DFT results

| formula | space group | system | method | remark | result |
|---|---|---|---|---|---|
| α-Al2O3 | R-3c, #167 | V_Al–C_Al center, charge -2, C3 symmetry, atom: the defect's C, with 3 O as neighbours | DFT (r2SCAN) | - | single-atom (Einstein) wavenumber (stiffest axis, with all other atoms held) 1290 cm-1; single-atom (Einstein) wavenumber (middle axis, with all other atoms held) 1287 cm-1; single-atom (Einstein) wavenumber (softest axis, with all other atoms held) 693 cm-1 |
| diamond cubic Si | Fd-3m | Al on Si's site next to B on Si's site, charge -1, C3v symmetry, atom: the defect's B, with 3 Si and 1 Al as neighbours | DFT (r2SCAN) | a nearby empty level may soften the modes too much | single-atom (Einstein) wavenumber (stiffest axis, with all other atoms held) 593 cm-1; single-atom (Einstein) wavenumber (middle axis, with all other atoms held) 580 cm-1; single-atom (Einstein) wavenumber (softest axis, with all other atoms held) 446 cm-1 |
| 4H-SiC | - | O_C–O_C center, 4H polytype, charge +2, C1 symmetry, atom: the defect's O with the shorter distance to its nearest Si, with 3 Si as neighbours | RPBE at r2SCAN's lattice | - | single-atom (Einstein) wavenumber (stiffest axis, with all other atoms held) 569 cm-1 |
| wurtzite GaN | - | F_N–B_Ga center, charge +2, Cs symmetry, atom: the defect's F, with 3 Ga as neighbours | DFT (r2SCAN) | - | single-atom (Einstein) wavenumber (stiffest axis, with all other atoms held) 295 cm-1; single-atom (Einstein) wavenumber (middle axis, with all other atoms held) 281 cm-1; single-atom (Einstein) wavenumber (softest axis, with all other atoms held) 235 cm-1 |
| beta-Ga2O3 | - | C_O–C_O center, charge -1, at a 3-fold site of O, Ci but nearly C2h symmetry, atom: the other of the defect's two C, with 1 C and 3 Ga as neighbours | DFT (r2SCAN) | - | single-atom (Einstein) wavenumber (stiffest axis, with all other atoms held) 858 cm-1; single-atom (Einstein) wavenumber (middle axis, with all other atoms held) 729 cm-1; single-atom (Einstein) wavenumber (softest axis, with all other atoms held) 620 cm-1 |
| InGaZnO4 | P2/m, #10 | O_i–Al_Ga center, Ga and Zn ordered in rows, charge +1, C1 but nearly Cs symmetry, atom: the defect's Al, with 5 O as neighbours | DFT (r2SCAN) | a nearby empty level may soften the modes too much | single-atom (Einstein) wavenumber (stiffest axis, with all other atoms held) 497 cm-1; single-atom (Einstein) wavenumber (middle axis, with all other atoms held) 490 cm-1; single-atom (Einstein) wavenumber (softest axis, with all other atoms held) 454 cm-1 |
| rock-salt MgO | - | H_i–B_Mg center, charge 0, C3v symmetry, atom: the defect's H, with 1 B as neighbours | DFT (r2SCAN) | - | single-atom (Einstein) wavenumber (stiffest axis, with all other atoms held) 2942 cm-1; single-atom (Einstein) wavenumber (middle axis, with all other atoms held) 1180 cm-1; single-atom (Einstein) wavenumber (softest axis, with all other atoms held) 1178 cm-1 |
| HfSiO4 | I41/amd | F on O's site next to a vacancy of O, charge -2, Cs symmetry, atom: the defect's F, with 2 Hf, 1 O and 1 Si as neighbours | PBEsol at r2SCAN's lattice | - | single-atom (Einstein) wavenumber (stiffest axis, with all other atoms held) 418 cm-1 |